Calculated properties

formula	space group	method	result
CuCdSe<sub>2</sub>	R3m	PET-OMat-S (machine-learned potential)	shear modulus (Hill average) 10.58 GPa; Young's modulus (Hill average) 29.72 GPa; elastic constant C11 65.72 GPa; elastic constant C12 42.51 GPa; elastic constant C13 43.25 GPa; elastic constant C33 81.23 GPa
Li<sub>2</sub>Ni<sub>2</sub>TiO<sub>5</sub>	C2	PBE+U	magnetic moment 0.00 μB/atom